Computed values

crystal; space group; case; method; volume per atom [Å3/atom]
Sc₆AsP₂Sb₃; C2/m; under biaxial strain of -1% in the (010) plane; HSE; 21.8